Computed values

## monoclinic Y2Fe2Sn2C (C2/m)
r2SCAN results
stiffness coefficient c44: 73.5 GPa
stiffness coefficient c55: 50.2 GPa
stiffness coefficient c66: 43.7 GPa
stiffness coefficient c15: 10.4 GPa
stiffness coefficient c25: 2.8 GPa
stiffness coefficient c35: -1.1 GPa

## rhombohedral NaPb2PuO6 (R3)
r²SCAN+U results
μ_0M_s: 0.077 T

## NaCl-type LaO
r2SCAN results
imaginary dielectric function ε_2 (interband only) at 3 eV: 1.9
imaginary dielectric function ε_2 (interband only) at 5 eV: 0.71

## orthorhombic MnCoAs (Pnma)
r2SCAN results
average atomic basin volume of manganese from Bader analysis: 11.1 Å^3
average atomic basin volume of cobalt from Bader analysis: 11.6 Å^3
average atomic basin volume of arsenic from Bader analysis: 17.1 Å^3